Computed values

- BAs (F-43m) with Be on 3.12% of the B sites (1.1×10²¹ cm⁻³), periodic array of neutral dopants, at the undoped r2SCAN lattice, no spin-orbit coupling: TASK on r²SCAN geometries (remark: the same calculation in HSE06 missed its lab check) optical m* for p-type carriers 0.316 m_e, ω_p (unscreened) 2.23 eV